monoclinic HfO2(-111), starting from the bare surface, with 2 Cl put in place of O at 1.5 per nm², recoil ejection of HfCl from the surface, kick along the outward normal to the group HfCl as a whole with ligands that it shared with its neighbours, which has 6 Hf-O, 1 Hf-Cl and 1 Cl-Hf bonds to the surface and whose Hf lies 2.49 Å below the highest atom, 1.31 nm² cell at 0 K, one trajectory after a recoil of 24.13 eV, the departing fragment being the kicked atoms with any ligands that hung on them, less any that have broken away by r2SCAN molecular dynamics => peak binding force on the escaping fragment 5.65 eV/Å, height of the departing fragment above its starting position at the greatest restoring force 0.68 Å